compound & space group & method & result \\
\hline
Na3Sc3CrTe8 & R-3m, #166 & r2SCAN+rVV10 & theoretical energy band gap 0.00 eV \\
MnFeSe2 & P-4m2, #115 & r2SCAN+rVV10 & ΔE_f -0.57 eV per atom \\
TlSeO3 & P21/c & r2SCAN & ⟨q_Bader⟩(Tl) 1.28 e; ⟨q_Bader⟩(Se) 2.06 e; ⟨q_Bader⟩(O) -1.11 e \\
NaH4F5 & I41/a & r2SCAN & unsigned quadrupole coupling constant (QCC) of H 0.197 MHz; highest nuclear quadrupole resonance frequency of hydrogen 0.148 MHz \\